Calculations on Y4CSeS2 (P2/m) with r²SCAN yield a density of states within about 0.4 eV of the Fermi level of 0.275 states/eV per atom.
With HISS, we obtain for a substitutional cadmium impurity at the gallium site (Cd(Ga)) in ScGaAl (P-6m2) (1 out of 12) (remark: doubtful) a density of states within about 0.4 eV of the Fermi level of 0.277 states/eV per atom.
With r²SCAN, we obtain for a substitutional copper impurity at the silver site (Cu(Ag)) (12-fold site) in Sr2Pt5Ag5 (Pmmm) (1 out of 10) a density of states within about 0.4 eV of the Fermi level of 0.352 states/eV per atom.
Calculations on a neutral zinc antisite on the zirconium site (Zn(Zr)) (13-fold site) in Zr4AgZn (P4/mmm) (cell size N_atoms = 24) with HSE06 yield a density of states within about 0.4 eV of the Fermi level of 0.524 states/eV per atom.
With GGA-PBEsol, we obtain for a neutral silver vacancy (V(Ag)) (site 1 of 4) in Ag2Al (Cm) (cell size N_atoms = 36) a density of states within about 0.4 eV of the Fermi level of 0.281 states/eV per atom.
Calculations on a substitutional lithium impurity at the germanium site (Li(Ge)) in L12 Ni3Ge (Pm-3m) (1 out of 8) with HSE06 yield a density of states within about 0.4 eV of the Fermi level of 0.206 states/eV per atom, a spin polarisation near the Fermi level of 58.22 %, a net spin moment of the cell of 13.38 μB and a largest spin moment on one atom of 0.690 μB.
With SOGGA, we obtain for Ni6Cu2SnPb11 (Pm) a density of states within about 0.4 eV of the Fermi level of 0.526 states/eV per atom.
Calculations on Cd substituting for Ag (5-fold site) in La2Ag3InAl4 (P-4m2) (1 in 12) with HSE03 yield a density of states within about 0.4 eV of the Fermi level of 0.388 states/eV per atom.
Calculations on a substitutional gallium impurity at the platinum site (Ga(Pt)) (site 2 of 3) in Ca2Pt4ZnSi3 (P-4m2) (1 out of 16) with GGA-PBEsol yield a density of states within about 0.4 eV of the Fermi level of 0.461 states/eV per atom.
Calculations on a substitutional lutetium impurity at the strontium site (Lu(Sr)) in α-Sr2VO4 (I4/mmm) (1 out of 10) with r2SCAN+D3(BJ) yield a density of states within about 0.4 eV of the Fermi level of 0.223 states/eV per atom, a spin polarisation near the Fermi level of 96.00 %, a net spin moment of the cell of 6 μB and a largest spin moment on one atom of 1.173 μB.
With r²SCAN, we obtain for a neutral hafnium vacancy (V(Hf)) in HfTiFeIr (F-43m) (cell size N_atoms = 32) (remark: doubtful) a density of states within about 0.4 eV of the Fermi level of 0.581 states/eV per atom, a spin polarisation near the Fermi level of 4.88 % and a largest spin moment on one atom of 2.453 μB.
Calculations on neutral nitrogen at an interstitial site (N(i)) in Th7Te12 (P-6) (cell size N_atoms = 38) with HSEsol yield a density of states within about 0.4 eV of the Fermi level of 0.194 states/eV per atom.